DFT results

We ran PET-OMAD-S (machine-learned potential) on AlGaSSeTe [No. 1] and found that its energy difference ΔE with respect to the P1 arrangement having 71% dissimilar-atom pairs is 7.891 meV atom⁻¹.